Calculated properties

Formula  Symmetry  Case  Method  Remark  Total magnetization of the cell [μ_B]  Maximum site-projected spin moment [μ_B]
SrPbGeO4  P2_12_12_1  nitrogen substituting for oxygen (N_O) (site 1 of 4), sublattice concentration 1/16  PBE+D3  -  1  0.855
Rb2PtS2  Immm  neutral platinum vacancy (V_Pt), simulation box of 35 atoms  r²SCAN  -  2  0.198
Zr3GeO8  I-42m  neutral zirconium vacancy (V_Zr) (8-fold site), simulation box of 24 atoms  PBEsol  -  4  0.544
HfTiS3Se  P3m1  neutral sulfur vacancy (V_S) (site 2 of 3), simulation box of 24 atoms  PBE  doubtful  0.183  0.061
CdO  Fm-3m  nitrogen substituting for oxygen (N_O), sublattice concentration 1/16  PBE+D3  -  0.902  0.402
NbVO5  Cc  neutral niobium vacancy (Vac_Nb), simulation box of 28 atoms  PBE+U  doubtful  5  1.435
InAlO3  P6_3/mmc  neutral fluorine at an interstitial site (F_i), simulation box of 30 atoms  LDA  doubtful  0.217  0.075
InGa3TeSe3  P3m1  phosphorus substituting for selenium (P_Se) (site 2 of 3), sublattice concentration 1/12  LDA  doubtful: the moment doesn't fit the electron count, so bands are partly filled on this k-mesh  0.534  0.038
chalcopyrite ZnSiAs2  -  neutral arsenic vacancy (V_As), simulation box of 32 atoms  PBEsol  doubtful: the moment doesn't fit the electron count, so bands are partly filled on this k-mesh  0.848  0.088
NiSb2O4  P42/mbc  neutral Sb vacancy, 28-atom cell  PBE+U  not the ground state; doubtful: the moment doesn't fit the electron count, so bands are partly filled on this k-mesh  5.115  1.526
HfTiCl8  P2  neutral Cl vacancy (site 4 of 4), 30-atom cell  LDA  -  1  0.610
Zn6SSe5  P3m1  phosphorus substituting for sulfur (P_S), sublattice concentration 1/4  r²SCAN  doubtful  0.334  0.058
Na2CaOF2  P4/mmm  neutral Ca vacancy, 24-atom cell  optB88-vdW  doubtful: the moment doesn't fit the electron count, so bands are partly filled on this k-mesh  1.333  0.550
MnNiCl4  -  indium substituting for manganese (In_Mn) in a sheet, 25% In-doped  LDA+U  -  22  4.566
In2Ga3Sb5  P1  neutral indium vacancy (V_In) (site 1 of 2), simulation box of 30 atoms  HSE03  doubtful  0.102  0.015
MgCd3Zn2S6  P1  neutral cadmium vacancy (V_Cd) (site 3 of 3), simulation box of 24 atoms  PBE  doubtful: the moment doesn't fit the electron count, so bands are partly filled on this k-mesh  1.831  0.254